formula & space group & measured & method & ΔE_f [eV per atom] \\
\hline
Li5Sn2 & R-3m & formation enthalpy -282 kJ/mol (δ) & PBE & -0.40 \\
Cr3GeN & Cmcm & - & r2SCAN & -0.33 \\
Li2S3Ti & C2/m & - & r2SCAN & -1.55 \\
K2MnVF6 & R-3 & - & r2SCAN+rVV10 & -3.08 \\
LaPdSi3 & I4mm & - & r2SCAN & -0.73 \\
GeLiPS & Pca2_1 & - & r2SCAN & -0.67 \\
Cl2Co & I-42d & Cl2Co (R-3m): formation enthalpy -75.8 kcal/mol (298 K) & r2SCAN+rVV10 & -1.02 \\
FeIr4Mn2Sc & Cmmm & - & r2SCAN & -0.50 \\